Simulation summary

DFT (PBE) gives V₆Ni₁₆P₇ (Fm3̄m, No. 225) a volume of 11.3 Å³ per atom.
DFT (PBEsol) predicts that AgAuTe (Cmcm, No. 63) (under uniaxial strain of -1.5% in the [001] direction) (remark: without LO-TO splitting) has a highest optical phonon frequency at Γ of 190 cm^-1.
SevenNet-l3i5 (machine-learned potential) predicts that Al2S3 (R-3c) (+2% biaxial strain in the (0001) plane) (remark: without LO-TO splitting) has a highest optical phonon frequency at Γ of 397 cm^-1.
DFT (PBEsol) gives a sheet of WVSe2Te2 (+1.5% uniaxial strain along a shortest lattice vector) a computed energy band gap of 0.00 eV.
DFT (PBE) gives Sr2TiRuO6 (I4/m) (+1% biaxial strain in the (001) plane) a mean density of states in a window of roughly ±0.2 eV centred on EF of 0.249 states/eV per atom, a spin polarization ratio near the Fermi energy of -79.82 %, a largest on-site spin moment of 1.373 μ_B, an energy difference ΔE with respect to the unstrained lattice of 2.147 meV atom⁻¹ and a half-trace of the in-plane stress tensor (compression negative) of 3.002 GPa.
DFT (r2SCAN) predicts that CaMn2PAs (P3m1) (at 4 GPa) has a magnetization M of 0.00 μB/atom.
PET-OMat-S (machine-learned potential) gives Na2HgO2 (I4/mmm) (+2.4% shear strain between [100] and [001]) an energy difference ΔE with respect to the unstrained lattice of 0.404 meV atom⁻¹ and a τ_shear of 0.337 GPa.
As measured, MgS (Fm-3m) has a formation enthalpy of -347 kJ/mol (298 K). DFT (PBEsol) gives MgS (P63mc) a ΔEf of -1.43 eV per atom.
MACE-MPA-0 (machine-learned potential) gives ordered In₀.₂₅Ga₀.₃₇₅Al₀.₃₇₅N (Pm, No. 6) ([001]–[010] shear strain: +2.25%) an energy difference ΔE with respect to the unstrained lattice of 1.318 meV atom⁻¹ and a τ_shear of 1.525 GPa.
DFT (PBEsol) gives a sheet of WS₂ a hole effective mass mh* harmonically averaged over directions of 0.404 m₀.
WC predicts that BaPbH6 (R-3m) (at 8 GPa) (remark: doubtful) has a mean density of states in a window of roughly ±0.2 eV centred on EF of 0.022 states/eV per atom.
PBEsol0 predicts that ordered Cd₀.₂₅Hg₀.₂₅Zn₀.₅S (P3m1, No. 156) (under biaxial strain of -1.2% in the (0001) plane) has a computed lowest direct bandgap of 2.156 eV.
DFT (r2SCAN) gives a sheet of Hf₂TiSe₆ (ε = +2% along the shortest lattice translation, zero transverse strain) a computed lowest direct bandgap of 0.441 eV.
DFT (PBE) predicts that Cd3SeTe2 (Imm2) (+0.75% biaxial strain in the (001) plane) has an electron band mass of 0.04 m₀.
DFT (PBE) predicts that ordered W₀.₅Mo₀.₅N (Pmm2, No. 25) ((010)-plane biaxial strain: +4.5%, cell clamped out of plane) has a ⟨dNN⟩ of 2.224 Å, a shortest N–neighbor distance in the first coordination shell of 2.197 Å and a largest N–ligand distance in the first coordination shell of 2.328 Å.
SevenNet-l3i5 (machine-learned potential) gives InNiSb2 (P-4m2) a lowest zone-centre optic mode frequency (negative when imaginary) of 30.13 cm^-1.
DFT (PBE) predicts that Ru5Pt (P-6m2) (+1.5% biaxial strain in the (0001) plane) has a unit-cell edge length a of 2.776 Å, a unit-cell edge length c of 12.94 Å, a crystallographic density Dx of 13.48 g/cm3, a ⟨dNN⟩ of 2.650 Å, a shortest Ru–neighbor distance in the first coordination shell of 2.614 Å and a largest Ru–ligand distance in the first coordination shell of 2.776 Å.
DFT (PBE) predicts that Mg₂TiGeO₆ (R3, No. 146) ((0001)-plane biaxial strain: +1%, cell clamped out of plane) (remark: doubtful) has a hole effective mass mh* harmonically averaged over directions of 1.652 m₀.
HSE06@PBE predicts that a sheet of CdSe has a computed energy band gap of 1.03 eV.
DFT (PBE) predicts that ordered InAs₀.₅Sb₀.₅ (R3̄m, No. 166) (under biaxial strain of +2% in the (101̄0) plane) has a mean density of states in a window of roughly ±0.2 eV centred on EF of 0.545 states/eV per atom, an energy difference ΔE with respect to the unstrained lattice of 4.771 meV atom⁻¹ and a half-trace of the in-plane stress tensor (compression negative) of 1.374 GPa.
DFT (PBEsol) predicts that ordered Mg₀.₂₅Zn₀.₇₅O (Pmm2, No. 25) (remark: doubtful) has a total (electronic + ionic) dielectric constant of 8.8.
DFT (LDA) gives InGa₂As₂Sb (Imm2, No. 44) (remark: doubtful) a modulus of rigidity (Hill average) of 34.36 GPa, a Young's modulus (Voigt–Reuss–Hill average) of 86.86 GPa, an isotropic Poisson ratio (VRH) of 0.264, an empirically predicted hardness HV of 5.189 GPa, a longitudinal sound speed in the polycrystalline material of 4.351 km/s and a polycrystalline shear wave velocity of 2.464 km/s.
SevenNet-0 (machine-learned potential) predicts that Cu₂FI (P3m1, No. 156) (remark: doubtful: it relaxed to a cell whose proportions differ from the given one's by over 8%) has a ΔEf of -0.52 eV per atom.
DFT (PBEsol) predicts that LaScTa₂O₈ (Cm, No. 8) (under biaxial strain of +0.75% in the (001) plane) has an energy difference ΔE with respect to the unstrained lattice of 1.108 meV atom⁻¹ and a half-trace of the in-plane stress tensor (compression negative) of 1.768 GPa.
WC predicts that Sc5AlN6 (P31m) has an electron band mass of 0.45 m₀.
PBEsol+SOC gives La₃Pt₃Sb₄ (I4̄3d, No. 220) (remark: doubtful: it includes the strain energy of another functional's geometry) a ΔEf of -1.05 eV per atom.
MACE-MPA-0 (machine-learned potential) predicts that CuCdO₂ (P3m1, No. 156) has a modulus of rigidity (Hill average) of 14.65 GPa, a Young's modulus (Voigt–Reuss–Hill average) of 41.83 GPa, an elastic stiffness constant C11 of 120.2 GPa, an elastic stiffness constant C12 of 89.77 GPa, an elastic stiffness constant C13 of 75.02 GPa and an elastic stiffness constant C33 of 150.1 GPa.
SCAN predicts that W₂VN₃ (Pmn2₁, No. 31) has a mean density of states in a window of roughly ±0.4 eV centred on EF of 0.503 states/eV per atom.
DFT (PBE) gives YGa₂N₃ (Immm, No. 71) a hole effective mass mh* harmonically averaged over directions of 0.264 m₀.
WC gives Ge3Hf3N8 (Pm) an electron band mass of 0.44 m₀.
PBE+D3(BJ) predicts that Hf₃VS₈ (P2/m, No. 10) has a ΔEf of -1.47 eV per atom.
As measured, BaTiO3 (α) has a formation enthalpy of -1651.8 kJ/mol (298 K). WC predicts that cubic BaTiO3 (Pm-3m) (remark: doubtful: it includes the strain energy of another functional's geometry) has a ΔEf of -3.22 eV per atom.